Computed values

With PBE, we obtain for TaScEu₂O₆ (#14) a density of 7.88 g/cm³, an energy above competing phases of -44 meV/atom and a cohesive energy of 6.66 eV/atom.
Calculations on monoamminelithium chloride (#36) with r2SCAN+rVV10 yield a calculated band gap of 5.61 eV.
With r2SCAN, we obtain for Ti3Sn (Cmcm) a shear modulus of 53 GPa and a Young's modulus of 137 GPa.
Calculations on potassium nickel(IV) periodate (#149) with r2SCAN+rVV10 yield a formation energy of -0.91 eV/atom.
With r2SCAN+rVV10, we obtain for zinc telluride (#164) a calculated band gap of 1.25 eV. As measured, ZnTe (zincblende, F-43m) has a band gap of 2.3 eV.
With PBE, we obtain for AlNi₆Se₂ (#119) a bulk modulus of 128 GPa.
Calculations on Fe₂LiAs₂ (#99) with r2SCAN yield a largest atomic moment of 2.76 μB, a magnetisation of 0.00 T, a size of the spin polarisation at Fermi level of 0.0 % and a lead of parallel spins over the best other order of -142 meV per magnetic atom.
Calculations on Ag₂Na₃Te₂I (#166) with r2SCAN+rVV10 yield a bulk modulus of 27 GPa.